Computed values

At the DFT (r2SCAN) level, the (100) facet of Ru4Al3B2 [P4/mmm, no. 123] (half a layer of Ru2Al termination above Al) shows a scalar surface stress ½ Tr f (positive if tensile) of 0.0 N/m.
According to hybrid DFT (HSE06), the (001) surface of CaSiN2 [Pbca] (ending in N over CaSi, N, N, CaSi, N, N and CaSi, from the bulk band edges) has an IP of 5.2 eV.
According to DFT (r2SCAN), the (310) facet of ErNi2B2 [C2/c, no. 15] (NiB2 termination above Er) has a γ_surf of 2.2 J m⁻².
According to DFT (r2SCAN), a Hf–vacancy defect pair (Hf_Al–V_O) in α-Al2O3 has an association energy for Hf_Al (q = +1) + V_O (q = +2) ⇌ (Hf_Al–V_O) (q = +3) (energy released on pairing) of -1.06 eV, an association energy for Hf_Al (q = +1) + V_O (q = +1) ⇌ (Hf_Al–V_O) (q = +2) (energy released on pairing) of -0.15 eV, an association energy for Hf_Al (q = +1) + V_O (q = 0) ⇌ (Hf_Al–V_O) (q = +1) (energy released on pairing) of 0.58 eV, an association energy for Hf_Al (q = 0) + V_O (q = 0) ⇌ (Hf_Al–V_O) (q = 0) (energy released on pairing) of 1.90 eV, an association energy for Hf_Al (q = -1) + V_O (q = 0) ⇌ (Hf_Al–V_O) (q = -1) (energy released on pairing) of 2.88 eV and an association energy for Hf_Al (q = -1) + V_O (q = -1) ⇌ (Hf_Al–V_O) (q = -2) (energy released on pairing) of 3.36 eV.
According to DFT (r2SCAN), the (310) facet of Mg2FeIr5B2 [P4/mbm, no. 127] (FeIr2B2 (out of Fe2Ir2B2) termination above Mg) has an electron work function of 4.9 eV.
According to hybrid DFT (HSE06), a N-on-O substitution (N_O) in La3SbO3 [C2/m, no. 12] (4i position, fractional coordinates 0.34, 0, 0.99) has a (0/-) acceptor level above the valence band of 0.00 eV and a (0/-) acceptor level below the conduction band of 1.30 eV.
According to DFT (r2SCAN), a vacancy–vacancy defect pair (V_La–V_O) in hexagonal La2O3 [P-3m1, no. 164] (remark: the host may rearrange around v_La–v_O(+1); the host may rearrange around v_La–v_O(0)) has a metastable (+/0) donor level above the valence band of 1.00 eV.
At the r2SCAN+rVV10 level, the (011) facet of Sc2TeS2 [Immm, no. 71] (S termination above Sc) shows a γ_surf of 0.5 J m⁻².
According to DFT (r2SCAN), the (100) facet of TiP2S6 [Fdd2, no. 43] (half a layer of S termination above S, P, half a layer of S and Ti, from the bulk band edges) has an IP of 6.3 eV.
At the DFT (r2SCAN) level, the (100) facet of orthorhombic Gd2Si2O7 [Pnma, no. 62] (Si termination above 2 O) shows a Δz of surface Si (positive away from the slab center) of -0.41 Å.
According to DFT (r2SCAN), a random alloy of Lu2Ti0.7Sn1.3O7 [Fd-3m] has a mixing energy per atom (ΔE_mix) of 3.9 meV/atom, an interaction parameter Ω of 0.094 eV per shared site, a mass per unit volume of 8.11 g/cm³ and a relative excess volume V^E/V_Vegard of 0.4 %.
According to r2SCAN with HSE06 band edges, a Ca antisite on the Ge site (Ca_Ge) in Ca5Ge3O11 [P-1, no. 2] (2i position, fractional coordinates 0.45, 0.43, 0.27) (remark: further charges may be stable) has a (3+/2+) triple donor level above the valence band of 0.29 eV, a (3+/2+) triple donor level below the conduction band of 4.90 eV, a (2+/+) double donor level above the valence band of 1.38 eV, a (2+/+) double donor level below the conduction band of 3.81 eV, a (-/2-) double acceptor level above the valence band of 2.78 eV and a (-/2-) double acceptor level below the conduction band of 2.41 eV.